First-principles data

Crystal & Functional & Result \\
\hline
O–Si(IV)–O jump of boron around site 1 in model B of amorphous SiO2 (∠Si–O–Si = 117° and 130°) & r²SCAN (VASP, on a learned potential's structure, mesh: 2) & formation energy relative to the atom in crystalline Si 4.13 eV \\
grain boundary on the (10-11) plane in Ru & r²SCAN & excess volume 0.0591 Å; specific resistance 0.286 fΩ m² \\
substitutional As on Si site 1 (1 Ti and 4 Si neighbors) in layer 2 of the a-Ti0.50Si0.50/Si interface (sample 7) & r²SCAN (VASP, relaxed, k points: 4) & segregation energy from the bulk -0.25 eV; shift of the electron barrier -0.159 eV; volume added by the dopant 1.06 Å³ \\
B substituting for Si in plane 4 (site 1, 4 Si neighbors) at the a-Ti0.50Si0.50/Si interface, sample 5 & r²SCAN (our DFT code, on VASP's structure, k points: 4) & segregation energy from the bulk -0.93 eV; shift of the electron barrier 0.600 eV \\